formula; space group; case; functional; DOS near E_F (about ±0.2 eV) [states/eV per atom]
lutetium nickel carbide (LuNiC2); P4/nmm, No. 129; with the lattice vectors of ScNiC2; HSE06 hybrid DFT; 0.272